Computed values

HfWN$_{2}$ (space group P$\bar{6}$) by DFT (PBEsol) (remark: doubtful) -> formation energy per atom -1.09 eV atom⁻¹
TaMoSe$_{4}$, two-dimensional structure by r2SCAN meta-GGA -> E$_{vac}$ − E$_{F}$ 5.58 eV
Li$_{2}$FeNiO$_{4}$ (space group I$\bar{4}$m2), Fe$_{Li}$ (q = 0) center (site 1 of 2), calculated in a cell of 32 atoms by DFT-LDA -> DOS within ~0.4 eV of E$_{F}$ 0.648 states/eV per atom, degree of spin polarisation around E$_{F}$ -47.61 %, largest single-site spin moment (m$_{max}$) 2.089 Bohr magnetons
YScInN$_{3}$ (space group I4mm), Vac$_{Sc}$ (q = 0) center, calculated in a cell of 30 atoms by r2SCAN meta-GGA (remark: doubtful: the moment doesn't fit the electron count, so bands are partly filled on this k-mesh) -> net spin magnetization integrated over the cell 2.554 Bohr magnetons, largest single-site spin moment (m$_{max}$) 0.232 Bohr magnetons
Li$_{2}$SrHfGe$_{2}$ (space group P$\bar{6}$2m), Ge$_{Li}$ (q = 0) center, 36-atom cell, μ$_{i}$ = μ$_{i}$(pure element) by DFT (PBEsol) (remark: doubtful: it includes the strain energy of another functional's geometry) -> defect formation enthalpy ΔH$_{f}$ 0.48 eV
Cs$_{2}$PbSnBr$_{5}$Cl (space group Amm2) by PET-OMAD-S (machine-learned potential) -> largest normal-mode wavenumber at the simulation cell's Brillouin-zone center 198.4 cm⁻¹
HfSiC$_{2}$ (space group R3m), Vac$_{Hf}$ (q = 0) center, 28-atom cell, μ$_{i}$ = μ$_{i}$(pure element) by RPBE (remark: doubtful: it includes the strain energy of another functional's geometry) -> defect formation enthalpy ΔH$_{f}$ 6.81 eV
CSi$_{3}$ (space group Fmm2) by Tersoff (force field) -> volume per atom 15.6 Å^3/atom